{"formula": "Mo₃ScCo₈", "sg": "P1", "case": "close pair", "xc": "r2SCAN meta-GGA", "remark": "doubtful", "shortest Sc–Sc distance [Å]": 2.792}